3C-carborundum (space group F-43m), C-site F (F_C), charge +1, F relaxed off the site, no free-carrier scattering, 1e20 defects/cm³ by r2SCAN + T-matrix and Boltzmann transport (remark: this method missed its lab check on dopants that give free carriers; the defect's scattering is probably a little low; may not be converged in the phonon mesh; its structure depends on the supercell's size) → κ_lat at 300 K with the defect modeled as a pure force-constant perturbation 214 W m-1 K-1